At the rev-vdW-DF2 level, a (1 0 0)-oriented Rb<sub>4</sub>GaI<sub>5</sub> surface (#79) (film 22.5 angstroms in thickness) shows an ionization potential of 5.2 eV.